C on Si's site near the interface of nitrided SiO2 on the polar faces of 4H-SiC, 1.1 Å into the 4H-SiC from interface 2, the C face, (000-1), of 4H-SiC against nitrided SiO2, at a site bonded to 2 C + 2 N | HSE06 (remark: one site in one model; includes a wider rearrangement of the stack; its rebonding leaves an atom further out short of a bond; this method missed its lab check) | +1/0 CTL referenced to the 4H-SiC VBM: 1.19 eV | (+1/0) level below E$_{C}$ of 4H-SiC: 1.94 eV | +1/0 CTL referenced to the VBM of amorphous SiO$_{2}$: 3.47 eV | E$_{c}$ − E(+1/0), amorphous SiO$_{2}$: 4.00 eV